Calculated properties

Q: What does DFT (PBEsol) give for trigonal Pt2Al3(11-20) surface [P-3m1, No. 164] (4.2 Å film) (remark: doubtful)?
A: The DOS near EF (about ±0.2 eV) is 0.458 states/eV per atom.

Task: estimate the MACE-MPA-0 (machine-learned potential) result for a neutral vacancy on the O sublattice (site 3 of 4) in hexagonal Sn6GeO8 [P63mc, No. 186] (30-atom cell, from the pure elements).
Answer: defect formation enthalpy ΔHf 3.89 eV